Calculated properties

## SnHgCu₂Te₂Se₂ [C2], mercury vacancy
r2SCAN+rVV10 with HSE06 band edges results
(0/-) acceptor level above the valence band: 0.04 eV
(0/-) acceptor level below the conduction band: 0.33 eV
(-/2-) double acceptor level above the valence band: 0.17 eV
(-/2-) double acceptor level below the conduction band: 0.20 eV

## Ba3(AsO4)2 [R-3m], N on O's site, site 18h at 0.16 0.84 0.57, in the growth that favours it most
r2SCAN with HSE06 band edges results
formation energy at the VBM for charge state +1: 1.67 eV
formation energy at the VBM for charge state 0: 3.06 eV
formation energy at the VBM for charge state -1: 5.88 eV

## C15 HfCr$_{2}$ (100), Hf-terminated, with 2 Cr beneath
r2SCAN results
vacuum work function: 3.71 eV

## GaMoF6 [R-3], (10-14) surface, ending in F over F and GaMoF2, from the bulk band edges
r2SCAN+U results
electron affinity (EA): 3.93 eV

## HfO2 [Pca21], Si on Hf's site next to Ta on Hf's site
PBE0 results
remark: some electrons of Si_Hf–Ta_Hf(-6) may be the host's own; Si_Hf–Ta_Hf(-6) may not be converged; the host may rearrange around Si_Hf–Ta_Hf(-6)
metastable (5-/6-) transition level above the valence band: 6.10 eV

## ordered Sc$_{0.125}$Ga$_{0.875}$N [Cm], Ga antisite on the N site (Ga$_{\mathrm{N}}$), Wyckoff position 2a (0.69, 0, 0.0)
HSE06 results
remark: further charges may be stable
(4+/+) transition level above the valence band: 1.55 eV
(4+/+) transition level below the conduction band: 1.83 eV
(+/0) donor level above the valence band: 1.98 eV
(+/0) donor level below the conduction band: 1.40 eV
(0/-) acceptor level above the valence band: 2.64 eV
(0/-) acceptor level below the conduction band: 0.74 eV

## BiIn$_{2}$GaS$_{6}$ [P2$_{1}$/m], Sn substituting for Bi (Sn$_{\mathrm{Bi}}$), under the most favorable growth conditions for the defect
r2SCAN+rVV10 with HSE06 band edges results
formation energy at the VBM for charge state +1: -0.34 eV
formation energy at the VBM for charge state 0: 0.69 eV
formation energy at the VBM for charge state -1: 1.80 eV

## ordered Mg$_{0.5}$Hg$_{0.25}$Zn$_{0.25}$S [I$\bar{4}$2m], Li substituting for Mg (Li$_{\mathrm{Mg}}$), under the most favorable growth conditions for the defect
r2SCAN with HSE06 band edges results
remark: further charges may be stable
formation energy at the VBM for charge state +1: 0.41 eV
formation energy at the VBM for charge state -1: 1.74 eV

## KAgO [I4/mmm], N substituting for O (N$_{\mathrm{O}}$)
r2SCAN with HSE06 band edges results
photoluminescence linewidth at room temperature for recombination of a valence-band hole with the defect in charge state -1: 0.35 eV

## AgGeSiP$_{3}$ [Cm], Sb substituting for Ge (Sb$_{\mathrm{Ge}}$), under the most favorable growth conditions for the defect
r2SCAN with HSE06 band edges results
ΔH$_{f}$ (E$_{F}$ = E$_{VBM}$ + E$_{g}$/2): 1.45 eV

## La$_{4}$MnOSe$_{6}$ [P6$_{3}$mc], neutral Se monovacancy (V$_{\mathrm{Se}}$), 6c site (0.12, 0.88, 0.06), under Se-rich conditions
r2SCAN results
unrelaxed defect formation energy: 4.13 eV
total moment difference (final − initial): 0.0 μ_B

## Y$_{4}$C$_{7}$ [P2$_{1}$/c], C monovacancy (V$_{\mathrm{C}}$), 2a site (0, 0, 0), most favorable growth conditions for the defect
r2SCAN with HSE06 band edges results
ΔH$_{f}$ (E$_{F}$ = E$_{VBM}$ + E$_{g}$/2): -0.31 eV